Computed values

compound, space group, system, theory, remark, mean S–O distance (defect S to 3 O neighbours) [Å]
monoclinic HfO2, P21/c, "Ca on Hf's site next to S on O's site, charge +4, at a 3-fold site of O, C1 symmetry", PBEsol at r²SCAN's lattice, the structure may be metastable in r2SCAN, 1.584